Simulation summary

The reaction Hf* + F* + C2H6(g) → Hf(C2H5)* + HF(g) at a top Hf atom (originally bonded to 6 F) on HfF4(100) (1.52 nm² cell) was studied in HSE06-D3(BJ)//r²SCAN+rVV10 (remark: not checked against measurements), where its reaction energy of the ligand uptake step equals 2.08 eV.
The reaction Hf(CF3COO)2* + F* + CF3COOH(g) → Hf(CF3COO)3* + HF(g) at a top Hf atom (originally bonded to 6 F) on HfF4(100) facet (simulation cell with a 1.52 nm² cross-section parallel to the surface) was studied in r²SCAN+rVV10 (remark: not checked against measurements), where its reaction energy of the ligand uptake step equals -0.51 eV.
The reaction Ga(acac)* + Hacac(g) → Ga(acac)2* + H* (on O) at a top Ga atom (originally bonded to 3 O) on pristine β-Ga2O3(010) (simulation cell with a 1.37 nm² cross-section parallel to the surface) was studied in rev-vdW-DF2//r²SCAN+rVV10 (remark: not checked against measurements; a state may be metastable; crowded by its periodic images; the surface is metastable, as it has a lower form), where its reaction energy of the ligand uptake step equals -2.48 eV.
The reaction Al* + F* + SiCl4(g) → AlCl* + SiFCl3(g) at a top Al atom (originally bonded to 5 F) on α-AlF3(11-20) (1.39 nm² cell) was studied in r²SCAN+rVV10 (remark: not checked against measurements), where its reaction energy of the ligand uptake step equals -0.27 eV.
The reaction Al* + TMEDA(g) → Al(TMEDA)* (TMEDA = tetramethylethylenediamine) at a top Al atom (originally bonded to 3 O and 3 F) on fluorinated α-Al2O3(0001) with 15.3 F/nm² (simulation cell with a 1.37 nm² cross-section parallel to the surface) was studied in r²SCAN+rVV10 (remark: not checked against measurements; a state may be metastable), where its reaction energy of the ligand uptake step equals -0.46 eV.
The reaction HfH3* + Cl* + H2(g) → HfH4* + HCl(g) at a top Hf atom (originally bonded to 4 O and 3 Cl) on chlorinated monoclinic HfO2(-111), with 9.2 Cl per nm² (1.31 nm² cell) was studied in rev-vdW-DF2//r²SCAN+rVV10 (remark: not checked against measurements; includes the strain of a crowded layer; may include a rearrangement of the surface), where its reaction energy of the ligand uptake step equals 1.75 eV.
Within HSE06-D3(BJ)//r²SCAN+rVV10, the reaction Al(CH3)2* + F* + CH4(g) → Al(CH3)3* + HF(g) at a top Al atom (originally bonded to 4 F and 2 O) on amorphous AlOF (in a rebuilt form of the surface, 1.39 nm² cell) (remark: not checked against measurements; a state may be metastable; one site of one small amorphous model) is found to have a reaction energy of the ligand uptake step of 3.75 eV.
The reaction Zr* + F* + Al(CH3)3(g) → Zr(CH3)* + AlF(CH3)2(g) at a top Zr atom (originally bonded to 6 F) on (100) surface of β-ZrF4 (simulation cell with a 1.54 nm² cross-section parallel to the surface) was studied in HSE06-D3(BJ)//r²SCAN+rVV10 (remark: not checked against measurements), where its reaction energy of the ligand uptake step equals 0.22 eV.
The reaction Sc(CH3)* + F* + Al(CH3)3(g) → Sc(CH3)2* + AlF(CH3)2(g) at a top Sc atom (originally bonded to 6 F) on ScF3(100) at its sixfold site (1.62 nm² cell) was studied in ωB97M-V//r²SCAN+rVV10 (remark: not checked against measurements), where its reaction energy of the ligand uptake step equals 0.77 eV.
Within RPBE//r²SCAN+rVV10, the reaction LaBr* + F* + SiBr4(g) → LaBr2* + SiFBr3(g) at a top La atom (originally bonded to 9 F) on LaF3(0001) facet (simulation cell with a 1.33 nm² cross-section parallel to the surface) (remark: not checked against measurements) is found to have a reaction energy of the ligand uptake step of -0.39 eV.
The reaction GaI* + F* + SiI4(g) → GaI2* + SiFI3(g) at a top Ga atom (originally bonded to 5 F) on 5-coordinated surface site of GaF3 (01-12) (simulation cell with a 2.01 nm² cross-section parallel to the surface) was studied in r²SCAN+rVV10 (remark: not checked against measurements; a state may be metastable), where its reaction energy of the ligand uptake step equals -0.46 eV.
Within rev-vdW-DF2//r²SCAN+rVV10, the reaction ZrCl3* + F* + HCl(g) → ZrCl4* + HF(g) at a top Zr atom (originally bonded to already come out onto the surface, 6.4 Å from its site, and has 6 F) on fluorinated monoclinic ZrO2(-111), with 18.0 F per nm² (in a rebuilt form of the surface, 1.33 nm² cell) (remark: not checked against measurements; a state may be metastable; the surface has many rebuilt forms, and lower ones may exist; the surface is metastable, as it has a lower form) is found to have a reaction energy of the ligand uptake step of 0.51 eV.
Within rev-vdW-DF2//r²SCAN+rVV10, the reaction Cu(NMe3)* + NMe3(g) → Cu(NMe3)2* at a top Cu atom (originally bonded to 4 Cl) on CuCl2(001) facet (simulation cell with a 1.67 nm² cross-section parallel to the surface) (remark: not checked against measurements; a lower magnetic state may exist; a state may be metastable; its electronic state is in doubt) is found to have a reaction energy of the ligand uptake step of -0.29 eV.